DFT results

crystal	functional	remark	ideal work of separation (W_sep) [J/m²]	adhesion work (no more than twice the surface energy of the metal) [J/m²]	equilibrium contact angle [degrees]
CuAu (101) deposited on TeO2 (101)	r2SCAN+rVV10	this method failed a lab check: a work of adhesion's change between two substrates	0.680	0.680	121